DFT results

| crystal | space group | case | functional | remark | result |
|---|---|---|---|---|---|
| amorphous InGaZnO4 (cooled at 3 K/ps) | - | O atom (bonded to 4 In; 2.81 Å from the defect) at an O vacancy (charge 0; the missing O was bonded to 2 In and 1 Zn; nearest metals Zn at 1.6 Å, In at 1.9 Å, In at 1.9 Å, Ga at 3.3 Å and Zn at 3.6 Å) | LAK on r2SCAN geometries | such values missed their lab check; a learned potential made the glass | ¹⁷O NMR quadrupolar coupling parameter C_Q 2.97 MHz |
| clean Si(001)-(2×1) | - | reaction SiHCl3(g) → SiCl3* + H* (dissociative adsorption) at neighbouring atoms of two dimers in one row (bare Si and bare Si), 2.36 nm² cell | HSE06-D3(BJ)//r2SCAN+rVV10 | r2SCAN+rVV10 missed its lab check on barriers; the path was followed in a higher electronic state | forward reaction barrier from the adsorbed state 0.22 eV; ETS − E(separated reactants) -0.33 eV; barrier for the reverse reaction 2.18 eV; Ea,overall (largest energy increase from any state to a later one) 0.22 eV |
| the gas-phase reaction Mg(NEt2)2 + NH3 → Mg(NH2)(NEt2) + HNEt2 | - | - | CCSD(T)//PBE0-D3(BJ) | not checked against measurements; the saddle lies below the separated products; the reactants first form a complex; the barrier from the reactants' complex may be much higher | ΔH^‡ at 298 K for one step, referenced to isolated reactants -47.6 kJ/mol |
| Cl at the Σ7 STGB (boundary plane (21-30), tilt axis [0001]) in hcp Ru | - | substituting for Ru, 3.28 solute atoms per nm² | r2SCAN | the solute changed the boundary's structure | smallest distance between an chlorine atom and any ruthenium atom 2.22 angstrom; Cl solute Bader net charge -0.54 e; change in grain boundary normal expansion with respect to the clean boundary 0.00 angstrom |
| gallium arsenide | - | N_i center, charge 0, spin 1/2, about C2v symmetry, nucleus: As with 4 Ga at 2.47 to 2.56 Å, 3.88 Å from the atom with the most spin, mean of 2 alike | r2SCAN on HSE06 geometries | - | CQ(⁷⁵As) 8.98 MHz; site spin magnetisation (Voronoi-cell integration) 0.008 electrons |
| amorphous SiO2 film surface with an areal OH density of 4.1/nm² | - | H2 adsorbed on a full inhibitor layer of 2,2,6,6-tetramethyl-3,5-heptanedione (enol) (bound by Hthd + OH* → C11H19O2* + H2O; 1.4 per nm²), 1.45 nm² cell | ωB97M-V//r2SCAN+rVV10 | r2SCAN+rVV10 missed its lab check on layers' densities and losses; one patch of a glass that a learned potential made; the reference surface relaxed to a lower form; the slab has a lower form | adsorption energy of the intact molecule, negative when bound -0.11 eV |
| GeSi3 | P-4m2, No. 115 | Br_Ge center, an ordered alloy, in the growth that favours it most, with chemical potentials relative to the elements of -1.15 eV for Br and 0 eV for Ge | r2SCAN with HSE06 band edges | not checked against measurements | formation energy E_f of the defect with charge +1 for a Fermi level at the top of the valence band 3.65 eV; formation energy E_f of the defect with charge 0 for a Fermi level at the top of the valence band 4.37 eV; formation energy E_f of the defect with charge -1 for a Fermi level at the top of the valence band 5.60 eV; E_form (EF at midgap) 4.11 eV |
| free pair of neutral scandium and krypton atoms | - | lowest electronic state found, relative to the separate atoms | scalar-relativistic LDA | not checked against measurements | E_int at R = 0.25 Å 8150.0 eV; E_int at R = 0.3 Å 5327.7 eV; E_int at R = 0.35 Å 3696.5 eV; E_int at R = 0.4 Å 2600.6 eV; E_int at R = 0.45 Å 1827.8 eV; E_int at R = 0.5 Å 1323.8 eV |
| gaseous AlMe2(NHtBu)⁺ | - | doublet, cation of: (tert-butylamido)dimethylaluminium | ωB97X-D3(BJ) | - | Al–C distance (center to ligand) 1.924 angstrom; Al–N interatomic distance 1.941 angstrom; C–Al–C interatomic angle 137 degrees; smallest C–Al–N bond angle 111 degrees; ∠(C–Al–N)_max 112 degrees |
| aqueous conversion of [Mn(C3H2O4)(H2O)4] (octahedral, sextet, ligand bound by 2 carboxyl O) to [Mn(C3H2O4)(H2O)3] (trigonal bipyramidal, sextet, ligand bound by 2 carboxyl O) | - | balanced by liquid water; ligand, in any protonation state: malonate | LC-ωPBE-D3(BJ)/SMD//B3LYP-D4 with no outer waters | not checked against measurements | standard ΔG at 25 °C 3.0 kJ/mol |
| a vacancy of Mo in free-standing monolayer MoS2 (2H) under 2% biaxial compression | - | - | HSE06 | such values missed their lab check | (+/0) charge transition level above the VBM 0.15 eV; (+/0) charge transition level below the CBM 2.35 eV; position of the +1/0 defect transition level relative to E_vac -6.14 eV; (0/−) charge transition level above the VBM 1.31 eV; (0/−) charge transition level below the CBM 1.19 eV; position of the 0/-1 defect transition level relative to E_vac -4.98 eV |
| H2O* on hexagonal La2O3(0001) hydroxylated to 10.0 OH per nm² | - | coverage 0.83 per nm², intact | r2SCAN+rVV10 | not checked against measurements; one of several forms of this termination; the surface is metastable, as it has a lower form | adsorption energy, negative when adsorption is favourable -0.96 eV |
| gas-phase reaction SnCl3(OtBu) → SnCl2(OtBu) + Cl | - | - | PBE0-D3(BJ) | - | d(Sn-Cl) to the leaving ligand in the reactant 2.307 angstrom; cumulative Wiberg-Mayer bond order of the leaving ligand to the remaining fragment 0.81; relaxed bond stiffness (inverse compliance) of the bond being cleaved 232 N/m; q_Bader(LG), reactant (LG = leaving group) -0.55 e; electronic dissociation energy to frozen fragments 359 kJ/mol |
| amorphous In-Ga-Zn oxide (In:Ga:Zn = 3:1:1) | - | Ga atom (bonded to 4 O; 3.72 Å from the defect) at an O vacancy holding one H (charge +1; as H on metal; the missing O was bonded to 2 In and 2 Zn; nearest metals Zn at 1.8 Å, In at 2.2 Å, Zn at 2.6 Å, In at 3.1 Å and Ga at 3.1 Å) | HSE06 on r2SCAN geometries | such values missed their lab check; a learned potential made the glass | ⁷¹Ga QCC (C_Q) 26.5 MHz |
| F on O's site in amorphous In-Ga-Zn oxide (In:Ga:Zn = 5:1:3) | - | at an O site originally bonded to Zn at 1.90 Å, Zn at 2.10 Å, In at 2.11 Å, In at 2.15 Å, Fermi level at the conduction band minimum, against ½F2 and ½O2 | r2SCAN | a learned potential made the glass; not checked against measurements; one site in one model; in a larger cell the conduction band may take its electrons | energy required to form the defect in charge state -1 1.83 eV |
| H diffusion along the coincidence interface of Rh(111) with N-terminated TiN(111) | - | matched at 16:13 surface cells, rotated by 13.9°, TiN strained by -0.4% and -0.4% | RPBE | the same calculation in r2SCAN missed its lab check; an idealized interface | Q = E_f + Em along [-101] (E_f = 0 if no defect must form) 0.33 eV; Q = E_f + Em along [1-21] (E_f = 0 if no defect must form) 0.33 eV; activation energy in the easiest direction minus the bulk value -0.04 eV; segregation-corrected activation energy difference, Qgb + E_seg − Q_bulk (easiest direction) -0.08 eV |
| amorphous indium gallium zinc oxide with an atomic ratio of In:Ga:Zn = 2:1:1 | - | Zn atom (bonded to 4 O at 1.89 to 2.05 Å), defect-free, quenched sample 6 | LAK on r2SCAN geometries | such values missed their lab check; a learned potential made the glass | ⁶⁷Zn quadrupolar coupling constant C_Q 28.8 MHz |
| HZO | Pc, No. 7 | N_O center, an ordered alloy, in its lowest form at each charge | r2SCAN | not checked against measurements | relaxation volume in charge state +1 with the Fermi level at the valence band maximum 4.9 Å^3; relaxation volume for q = +1, EF at the CBM 7.0 Å^3; linear strain dependence of the formation energy under in-plane biaxial tension on (001), defect charge +1, Fermi level pinned at the valence band edge -52 meV/%; rate of change of formation energy with axial tensile strain, stress applied along [100] only, charge +1, electron chemical potential at the valence band maximum 22 meV/% |
| the gas-phase dissociation HfCpCl⁺ → HfCl⁺ + Cp | - | - | ωB97M-V//ωB97X-D3(BJ) | not checked against measurements; spin-contaminated | ΔE of dissociation at 0 K 5.05 eV |
| monoclinic (P21/c) HfO2 with Lu on 3.12% of the cation sites and Nb on 3.12% of the cation sites | - | stress-free, one quasi-random Hf30LuNbO64 cell | LDA | - | direction-averaged clamped-strain static permittivity 17.8; lowest principal clamped static permittivity ε^S 14.4; intermediate principal clamped static permittivity ε^S 18.5; largest principal static dielectric constant at fixed strain 20.5 |
| symmetrical Σ = 9 [1-10] (114) tilt boundary in f.c.c. Ag | - | - | r2SCAN | this method missed its lab check; a lower structure may exist; may depend on the cell's size | interfacial energy of the grain boundary 0.35 J/m2; excess volume per unit area 0.13 angstrom |
| the reaction TiHF* → TiH* + F* on N/Ti-terminated TiN(100) | - | - | harmonic transition-state theory on rev-vdW-DF2 | this method missed its lab check on barriers | 200 °C forward rate constant, log10(k/s⁻¹) -5.0; 300 °C forward rate constant, log10(k/s⁻¹) -2.0; 400 °C forward rate constant, log10(k/s⁻¹) 0.2; log10(k_rev/s⁻¹) at 300 °C, per site at unit coverages 10.7 |
| cleavage of the Si–Si bond in the Si cluster model SiH2(SiH3)-SiH3 by aqueous NH2O⁻ | - | 3 further explicit waters, etchant at 1 mol/L, associative path | DLPNO-CCSD(T)/CBS//B3LYP-D4 plus ωB97M-V/SMD solvation | this method missed its lab check | ΔG(separated reactants → product complex) at 25 °C -55.8 kJ/mol |
| free pair of neutral calcium and molybdenum atoms | - | lowest electronic state found, relative to the separate atoms | scalar-relativistic MP2 | not checked against measurements; less sure, as one determinant describes the pair poorly | E_int at R = 1.8 Å 3.843 eV; E_int at R = 2 Å 2.567 eV; E_int at R = 2.2 Å 1.917 eV |